Simulation summary

Within DSH, BeHgZnTe3 (space group Imm2) is found to have a theoretical band gap Eg of 1.89 eV.
Within PET-OMAD-S (machine-learned potential), VPd2Au (space group #123) is found to have a lowest optical phonon frequency at Γ (imaginary shown as negative) of 77.12 cm-1.